β-gallium sesquioxide, defect pair of gallium-site silicon and gallium-site lithium, charge +1, spin 1, on the Ga site with 4 O at a mean 1.84 Å and the Ga site with 4 O at a mean 1.84 Å, about C1 symmetry, nucleus: Si with 4 O at 1.61 to 1.67 Å, part of the defect, 3.52 Å from the atom with the most spin; HSE06 (remark: the isotropic part lacks core polarization); ²⁹Si principal hyperfine coupling constant (smallest in magnitude) 0.27 MHz; middle principal silicon-29 HFC value by magnitude -0.28 MHz; largest-magnitude principal component of A(²⁹Si) 0.33 MHz
WO₂(OH)–OWO₂OH + H₃O⁺(aq) (W–O acid hydrolysis, WO₃ cluster model), 6 extra explicit H2O, [etchant] = 1 M, hydrolysis pathway; ωB97M-V/SMD//B3LYP-D4 (remark: this method missed its lab check; the metal has fewer neighbors than in many solids, so may react far more easily than its film; the metal may hold too few waters; ωB97M-V's barriers on metals are below measured ones; forms with a further bridge, which can be much lower, were left out); activation free energy at 25 °C (largest rise from the reactants or any earlier minimum) 49.1 kJ mol⁻¹; log10 of the per-bond transition state theory rate in s⁻¹ at 25 °C in 1 M etchant 4.2
amorphous InGaZnO_x (In/Ga/Zn molar ratio 2/1/1), O atom (bonded to 2 In, 1 Ga and 1 Zn; 3.87 Å from the defect) at an O vacancy with one H 2.1 Å away (charge -1; as H on metal; the missing O was bonded to 2 In and 1 Ga; the metals nearest to the vacant site are Ga at 1.5 Å, In at 1.7 Å, In at 2.3 Å, Ga at 3.8 Å and In at 3.9 Å); LAK on r2SCAN geometries (remark: such values missed their lab check; a learned potential made the glass; metals trap two of the electrons, and in HSE06 such forms are almost never as stable as charge +1); NQCC C_Q for ¹⁷O 2.07 MHz
hexagonal gallium mononitride, defect pair of nitrogen-site phosphorus and nitrogen-site fluorine, charge +1, spin 1/2, about C1 symmetry, nucleus: Ga with 4 N at 1.93 to 1.95 Å, 5.17 Å from the atom with the most spin; HSE06 (remark: this charge is never the stable one); net spin within the atom's Voronoi cell 0.007 electrons; l = 0 projected spin population in the atom's PAW sphere 0.002 electrons; PAW-sphere p spin population of the atom 0.004 electrons; d contribution to the site's PAW-sphere spin magnetisation 0.002 electrons